{"formula": "Heusler HoPd₂Sn", "case": "(111) surface plane, Pd-terminated, with Sn beneath", "xc": "r2SCAN meta-GGA", "work function Φ [eV]": 4.42}
{"formula": "Sc₆Ir₇Al₁₆", "sg": "Fm-3m, no. 225", "case": "(110) surface plane, Sc₂Ir₃Al₈-terminated, with 2 Al beneath", "xc": "r2SCAN meta-GGA", "work function Φ [eV]": 4.54}
{"formula": "SrLaCu₂Si₂", "sg": "P-3m1, no. 164", "case": "(10-10) surface plane, terminated by Cu (out of CuSi), with Si (out of CuSi) and SrLa beneath", "xc": "r2SCAN meta-GGA", "work function Φ [eV]": 3.80}
{"formula": "B2 YAu", "case": "(110) surface plane, YAu-terminated, with YAu beneath", "xc": "r2SCAN meta-GGA", "work function Φ [eV]": 3.34}
{"formula": "Y4Ni3Pt", "sg": "Pm", "case": "(101) surface, ending in half a plane of Y over Y, Ni and Ni", "xc": "r2SCAN meta-GGA", "work function Φ [eV]": 2.90}
{"formula": "ScAlGe", "sg": "Cmcm, no. 63", "case": "(130) surface plane, Ge-terminated, with Sc beneath", "xc": "r2SCAN meta-GGA", "work function Φ [eV]": 4.15}
{"formula": "Ca₂ZnSbN", "sg": "P4/mmm, no. 123", "case": "(100) surface plane, terminated by a half-occupied layer of CaSb, with CaZnN beneath", "xc": "r2SCAN meta-GGA", "work function Φ [eV]": 2.99}
{"formula": "Sc6PS5", "sg": "C2/m", "case": "(010) surface, ending in Sc2S2 over Sc2PS", "xc": "r2SCAN meta-GGA", "work function Φ [eV]": 2.83}
{"formula": "La₆NiGa₂", "sg": "P-62m, no. 189", "case": "(0001) surface plane, La₃Ni-terminated, with La₃Ga₂ beneath", "xc": "r2SCAN meta-GGA", "work function Φ [eV]": 2.51}
{"formula": "SmRhSi3", "sg": "I4mm", "case": "(101) surface, ending in Sm over Si", "xc": "r2SCAN meta-GGA", "work function Φ [eV]": 2.46}
{"formula": "half-Heusler ErAuSn", "case": "(311) surface plane, terminated by a half-occupied layer of Au, with Er beneath", "xc": "r2SCAN meta-GGA", "work function Φ [eV]": 3.12}
{"formula": "Sc6Ga2CO", "sg": "P4/mmm", "case": "(100) surface, ending in Sc4CO over Sc2Ga2", "xc": "r2SCAN meta-GGA", "work function Φ [eV]": 3.42}
{"formula": "CsCl-type LaHg", "sg": "Pm-3m, no. 221", "case": "(100) surface plane, La-terminated, with Hg beneath", "xc": "r2SCAN meta-GGA", "work function Φ [eV]": 2.98}
{"formula": "C14 HfFe₂", "sg": "P6₃/mmc, no. 194", "case": "(10-11) surface plane, terminated by a half-occupied layer of Hf, with 2 Fe beneath", "xc": "r2SCAN meta-GGA", "work function Φ [eV]": 4.00}
{"formula": "WRu₃", "sg": "Pm-3m, no. 221", "case": "(110) surface plane, terminated by 2 Ru, with WRu beneath", "xc": "r2SCAN meta-GGA", "work function Φ [eV]": 4.29}
{"formula": "Y₅Al₃C₄", "sg": "P4/mbm, no. 127", "case": "(210) surface plane, Y-terminated, with Y and YAlC₂ beneath", "xc": "r2SCAN meta-GGA", "work function Φ [eV]": 2.90}